Computed values

| formula | case | method | remark | s-orbital spin population in the atom's PAW sphere [electrons] | p component of the local spin magnetization in the PAW sphere [electrons] | local d spin magnetization in the PAW sphere [electrons] |
|---|---|---|---|---|---|---|
| a-InGaZnO4 cooled at a rate of 270 × 10¹² K/s | In atom (neighbours O at 2.12, 2.17, 2.38, 2.42 and 2.47 Å; nearest metal Ga at 3.01 Å; 2.26 Å from the defect) with the most spin in its sphere at an O vacancy holding one H (charge 0; as H on metal; the missing O was bonded to 2 In, 1 Ga and 1 Zn; nearest metals In at 2.1 Å, Zn at 2.2 Å, In at 2.3 Å, Ga at 3.2 Å and Ga at 3.4 Å) | HSE06 on r²SCAN geometries | a learned potential made the glass; it may ionize in a larger cell; this form is never the stable one in HSE06 | 0.252 | 0.062 | 0.005 |